bare CoSi2(111), ending in a Si-Co-Si trilayer, surface Si atom (bonded to 3 Co and 3 Si, and to Al of the adsorbate; level with the adsorbate-free surface's top heavy atom) beside intact adsorbed AlEt3, coverage 0.91 per nm²
functional: r²SCAN ΔSCF on r²SCAN+rVV10 geometries
remark: its lab check passed, but had no case like this; at best metastable, as a reacted form is lower
Si 2p3/2 core-electron binding energy (CEBE) from EF on a scale anchored to one measured line: 98.74 eV
Si 2p3/2 binding energy shift relative to the substrate peak: -0.65 eV
Si 2p3/2 XPS shift due to initial-state effects, measured from the substrate's own peak: -0.44 eV
final-state contribution to the Si 2p3/2 core-level shift relative to the substrate peak: -0.21 eV